First-principles data

Task: estimate the ωB97X-D3(BJ) result for the gas-phase silylation reaction WF₆ + Si₂Cl₆ → W(SiCl₃)F₅ + SiCl₃F.
Answer: length of the newly formed W–Si bond in the first product 2.57 Å, Mayer bond order of the new W-Si bond in the first product 0.87, Hirshfeld charge of W in the first product 0.82 e, Si-F distance (new bond, second product) 1.58 Å, Mayer bond order (MBO) of the newly formed Si–F bond in the second product 1.18 and charge on the silicon centre in the second product by Hirshfeld partitioning 0.42 e

Q: What does ωB97X-D3(BJ) give for the gas-phase silylation reaction WBr₅ + SiH₄ → W(SiH₃)Br₄ + HBr?
A: The length of the newly formed W–Si bond in the first product is 2.55 Å, the Mayer bond order of the new W-Si bond in the first product is 0.93, the Hirshfeld charge of W in the first product is 0.31 e, the H-Br distance (new bond, second product) is 1.42 Å and the Mayer bond order (MBO) of the newly formed H–Br bond in the second product is 0.99.

Q: What does PBE0-D3(BJ) give for gaseous W(SiMe3)Cl5?
A: The W-Si bond length (central atom to ligand) is 2.616 Å, the closest W-Cl separation between the central atom and its ligands is 2.256 Å, the longest W–Cl distance from central atom to ligand is 2.445 Å, the IAO net atomic charge on the central tungsten atom is 1.11 e and the net Bader charge on the W center is 1.89 e.

Q: What does PBE0-D3(BJ) give for gaseous W(SiMe3)F5?
A: The W-Si bond length (central atom to ligand) is 2.618 Å, the closest W-F separation between the central atom and its ligands is 1.844 Å, the longest W–F distance from central atom to ligand is 1.870 Å, the IAO net atomic charge on the central tungsten atom is 2.06 e and the net Bader charge on the W center is 2.59 e.